Computed values

BaSnAs<sub>2</sub>O<sub>6</sub> (space group R-3m, no. 166) was studied in DFT-HSE06, where its calculated energy gap equals 4.16 eV.
Within DFT-r2SCAN, Sr<sub>3</sub>InRhO<sub>6</sub> (strontium indium rhodium oxide) (space group R-3c, no. 167) is found to have a calculated energy gap of 2.16 eV.